DFT results

Formula & Symmetry & System & Functional & Result & experimental value \\
\hline
TaSi2 & I4/mmm & (1 0 1) surface & PBEsol & work function Φ 4.91 eV & TaSi2 (P6222): work function = 4.71 eV (298 K) \\
Ta2NbB2 & Cmmm & (3 1 1) surface & r2SCAN & surface energy per unit area 3.36 J m⁻² & - \\
CsHgGaSe3 & C2/c & - & HSE06 & computed bandgap energy 1.95 eV & - \\
Na6LaSb3 & R-3m & (0001) surface & r2SCAN & surface energy per unit area 0.33 J m⁻² & - \\
Cd2GeAs4 & Pnma & - & r²SCAN+rVV10 & compression modulus 52 GPa & - \\
Sm4Al2O9 & P21/c & temperature: 300 & r2SCAN & proportion of heat-carrying phonon scattering due to four-phonon interactions in an r2SCAN BTE calculation at 300 K 18.1 %; phonon mean free path at which the normalized cumulative κ_L reaches 0.5 (BTE with r2SCAN, T = 300 K) 31.7 nm & - \\
PbCuGe2O6 & P21/c & - & r²SCAN+U & formation enthalpy -1.58 eV atom⁻¹ & - \\
Y2CS & P63/mmc & (21-30) surface & r2SCAN & surface energy per unit area 1.38 J m⁻² & - \\